Computed values

With GGA-PBEsol, we obtain for alpha-cadmium indium selenide (+4.5% shear strain between [110] and [001]) a mean distance to the nearest neighbour of 2.608 Å, a shortest distance from Cd to its first shell of neighbours of 2.630 Å and a longest distance from Cd to its first shell of neighbours of 2.651 Å.

Calculations on Re2YSiC (space group No. 63) (+2.4% shear strain between [010] and [001]) with GGA-PBEsol yield a mean distance to the nearest neighbour of 2.194 Å, a shortest distance from Y to its first shell of neighbours of 2.695 Å and a longest distance from Y to its first shell of neighbours of 2.711 Å.

With GGA-PBE, we obtain for LiNbO3-type lithium metatantalate (+2.4% biaxial strain in the (0001) plane, other dimensions held) a mean distance to the nearest neighbour of 1.981 Å, a shortest distance from Li to its first shell of neighbours of 2.175 Å and a longest distance from Li to its first shell of neighbours of 2.316 Å.

Calculations on a sheet of IrCoCl6 (+2.25% biaxial strain in its plane) with GGA-PBE yield a mean distance to the nearest neighbour of 2.302 Å, a height between the outermost atoms of 2.520 Å, a shortest distance from Ir to its first shell of neighbours of 2.367 Å and a longest distance from Ir to its first shell of neighbours of 2.367 Å.